compound & system & functional & remark & site spin magnetisation (Voronoi-cell integration) [electrons] \\
\hline
elemental silicon (Si) & rhenium interstitial, charge -1, spin 1, about Td symmetry, nucleus: Re with 10 Si at 2.46 to 2.71 Å, part of the defect and with the most spin & DD-PBE0 on HSE06 geometries & sensitive to the k-mesh & 0.445 \\